First-principles data

- monoclinic BaCaTiO4 (P21/c): r2SCAN V/N 16.1 A^3/atom
- orthorhombic ZnSb2 (Pna21): strained cells' stresses (r2SCAN+rVV10) longitudinal modulus used as AMSET input 80 GPa